With r2SCAN+U, we obtain for K2WF7 [P21] (element: K) an abs(ΔV) per K atom added of 5.6 Å³, an average K insertion potential of 3.10 V and a specific capacity Q at full K insertion of 62 mAh/g.